With PET-OMAD-S (machine-learned potential), we obtain for monoclinic Hf₃ZrV₄C₆N₂ in Pm, no. 6 a G_Hill of 178.6 GPa, a VRH-averaged elastic modulus E of 434.9 GPa, a maximum phonon frequency at Γ (simulation cell) of 685.7 1/cm, a mixing enthalpy with respect to R3̄m Hf₂V₂C₃N and R3̄m Zr₂V₂C₃N of -0.471 meV atom⁻¹, a Poisson's ratio (Voigt–Reuss–Hill average) of 0.218 and a longitudinal sound speed in the polycrystalline material of 7.264 km s⁻¹.